Formula, Space group, Functional, Volume [Å³ per atom]
Fr2TeCl6, Fm-3m, PET-MAD-S 1.6 (machine-learned potential), 31.6
VGe2, Fmmm, r²SCAN, 14.5